Calculated properties

We ran r2SCAN on the MnPt₃/c-BN (001) metal-semiconductor junction and found that its interface energy is 4.98 J/m².